PBEsol predicts that ordered PbSe0.8Te0.2 [#160] has a formation energy per atom of -0.35 eV per atom.

SevenNet-l3i5 (machine-learned potential) predicts that Lu2HfO5 [C2/c] has a formation energy per atom of -3.62 eV per atom.

LDA predicts that Ag1 B2 Cu1 S2 Se2 [#5] (remark: doubtful: it includes the strain energy of another functional's geometry) has a formation energy per atom of -0.22 eV per atom.

r2SCAN+D3(BJ)-ATM gives Ga1 Ge1 Na1 S3 Se1 [#1] (remark: doubtful: it includes the strain energy of another functional's geometry) a formation energy per atom of -0.84 eV per atom.

r2SCAN gives Cu4SiGeTe6 [Cm] a formation energy per atom of -0.11 eV per atom.

PBEsol gives ordered Hf0.5Ti0.5Si [#38] a formation energy per atom of -0.85 eV per atom.

PBEsol predicts that Y3Au2Ag [P4/mmm] has a formation energy per atom of -0.70 eV per atom.

r2SCAN+rVV10 gives Ni2CuGa [P4/mmm] a formation energy per atom of -0.27 eV per atom.

vdW-DF-C09 predicts that Al1 Na3 P2 [#72] has a formation energy per atom of -0.53 eV per atom.

r2SCAN predicts that Ag1 Au3 La2 Si4 [#21] has a formation energy per atom of -0.65 eV per atom.

HSE06 gives Cs1 Na1 S1 [#187] a formation energy per atom of -1.06 eV per atom.

r2SCAN gives Si2 Ta1 Ti2 [#127] a formation energy per atom of -0.80 eV per atom.